Computed values

bilayer of GaSe-type GaInS2 (S-In-Ga-S from the bottom) on PtSe2 midway between AbC AccA and AbC BaaB stacking, stacking written from the bottom layer up, anion sites capitalized, lattice mismatch fully accommodated by strain / r2SCAN+rVV10 (remark: not checked against measurements) / energy relative to AbC AccA stacking: 16.72 meV per unit cell / interlayer spacing between the facing atomic planes: 3.201 Å / electrostatic potential step (vacuum above minus below): 454.7 mV